We ran DFT-r2SCAN on Te<sub>2</sub>Se in C2, no. 5 and found that its calculated Kane energy of the transition across the least direct gap is 1.93 eV.
We ran DFT-PBEsol on CaLuAgS<sub>3</sub> in C2/m, no. 12 (gap: HSE06, wavelength: 589, thickness: 500) and found that its calculated Kane energy of the transition across the least direct gap is 0.01 eV.
We ran DFT-r2SCAN on InGa<sub>2</sub>AlSe<sub>4</sub> in P3m1, no. 156 and found that its calculated Kane energy of the transition across the least direct gap is 2.76 eV and its calculated height of the onset of absorption above the band gap is 0.56 eV.
When Ge<sub>2</sub>SiC<sub>3</sub> in Cmc2<sub>1</sub>, no. 36 (gap: HSE06, wavelength: 589, thickness: 500) is calculated with DFT-r2SCAN, the calculated Kane energy of the transition across the least direct gap is 0.05 eV.
When Rb<sub>6</sub>Hg<sub>3</sub>Ge<sub>4</sub>O<sub>12</sub> in P1, no. 1 is calculated with DFT-r2SCAN, the calculated Kane energy of the transition across the least direct gap is 1.12 eV.
We ran DFT-r2SCAN on BaSbO<sub>3</sub>Br in R-3, no. 148 and found that its calculated Kane energy of the transition across the least direct gap is 1.21 eV.
We ran r²SCAN+rVV10 on Na<sub>2</sub>MgSnS<sub>4</sub> in P2/m, no. 10 and found that its calculated Kane energy of the transition across the least direct gap is 0.54 eV and its calculated height of the onset of absorption above the band gap is 0.54 eV.
We ran DFT-r2SCAN on NaBaAs in P-62m, no. 189 and found that its calculated Kane energy of the transition across the least direct gap is 0.13 eV.